When the Mo_{Al} defect (site 3 of 3) in Al5W (space group P6_322, hexagonal) (1 in 30) is calculated with DFT-PBEsol, the ΔE_sub is 0.71 eV.
When the F_{O} defect (site 2 of 2) in a sheet of ScOI (scandium oxyiodide) (1 in 8) is calculated with DFT-HSE06 (remark: doubtful), the net magnetic moment of the simulation cell (spin only) is 0.000 Bohr magnetons and the highest spin moment of any atom is 0.000 Bohr magnetons.
When the (001) surface of Sr8Ca (space group I4/mmm) (5.9 Å film) is calculated with BLYP (remark: doubtful), the D(E) averaged from about 0.2 eV below to about 0.2 eV above EF is 1.405 states/eV per atom.
We ran DFT (LDA) on PtMgP (space group Pmc2_1, orthorhombic) and found that its D(E) averaged from about 0.4 eV below to about 0.4 eV above EF is 0.266 states/eV per atom.
When the (010) facet of InCdAgSe3 (space group Cm, monoclinic) (10.7 Å film) is calculated with DFT-HSE06, the surface energy σ is 0.29 J m-2.
We ran DFT-r2SCAN on VCaRbCl6 (space group P312, trigonal) (remark: doubtful: the run may have ended in a false, metastable or unconverged electronic or spin state) and found that its highest spin moment of any atom is 1.916 Bohr magnetons.
When Mo2Ti (space group I4/mmm, tetragonal) is calculated with DFT-PBEsol (remark: without LO-TO splitting), the maximum zone-center phonon frequency (no LO-TO splitting) is 264 1/cm.
We ran HSEsol on a (111) film of SrTl3 (about 8 Å thick) and found that its E_vac − EF is 3.29 eV.
When the Cu_{Mg} defect (10-fold site) in Al3Mg9Ba (space group C2/m, monoclinic) (1 in 36) is calculated with DFT-PBEsol (remark: doubtful), the D(E) averaged from about 0.4 eV below to about 0.4 eV above EF is 0.419 states/eV per atom.
We ran TM on the (110) facet of ZnRh2Mo (space group P4/mmm, tetragonal) (7.9 Å film) and found that its D(E) averaged from about 0.2 eV below to about 0.2 eV above EF is 0.761 states/eV per atom.
We ran DFT-PBEsol on the neutral Au_{I} defect in AuSr4N2I (space group R-3m, rhombohedral) (32-atom cell, from the pure elements) and found that its defect formation enthalpy ΔHf is 2.57 eV.
We ran DD-RSH-CAM on CsRb2CrF6 (space group Fm-3m) and found that its calculated Eg is 10.91 eV.
When As substituting for S (next to 2 Mo and 1 W) in a sheet of WMoS2Se2 (1 in 12) is calculated with DFT-HSE06, the calculated widest DOS gap near the Fermi level EF is 1.945 eV and the calculated highest occupied to lowest unoccupied eigenvalue gap is 0.000 eV.
We ran DFT-r2SCAN on ZnCuSn2O6 (space group R3) and found that its volume is 11.4 A^3/atom.
When the Te_{I} defect (site 1 of 2) in GaNa2I3 (space group C2/m, monoclinic) (1 in 15) is calculated with RS-DDH, the calculated widest DOS gap near the Fermi level EF is 2.173 eV, the calculated highest occupied to lowest unoccupied eigenvalue gap is 1.294 eV, the net magnetic moment of the simulation cell (spin only) is 1 Bohr magnetons and the highest spin moment of any atom is 0.246 Bohr magnetons.
We ran r²SCAN+rVV10 on the (100) facet of Sn2Mg2GeO8 (space group C2/m, monoclinic) (15.0 Å film) and found that its surface energy σ is 1.03 J m-2.